First-principles data

According to PBEsol with a finer k-mesh on r2SCAN+rVV10 geometries, (0001)-oriented wurtzite Zn₀.₆₇Mg₀.₃₃O between shorted (111)-oriented platinum electrodes (thickness 8 cation planes, cation-ordered alloy (zigzag chains of the less abundant cation), fcc-Pt strained in plane to the ferroelectric, atomically sharp interfaces, monodomain) (remark: the same calculation in r2SCAN+rVV10 missed its lab check; a band edge may be pinned at the Fermi level; includes any change in the interface's bonding) has a ΔφBn on switching P from pointing toward the electrode to pointing away from it of -0.56 eV.

According to RPBE on r2SCAN+rVV10 geometries, a slab of hexagonal wurtzite Al₀.₆₇Sc₀.₃₃N(0001) in contact on both sides with the W-terminated surface of short-circuited WN(0001) electrodes (8-cation-plane alloy film, zigzag-chain minority-cation order, NiAs-type WN strained to match, abrupt contacts, single-domain state) (remark: the same calculation in r2SCAN+rVV10 missed its lab check; includes any change in the interface's bonding) has a ΔφBn on switching P from pointing toward the electrode to pointing away from it of -0.88 eV.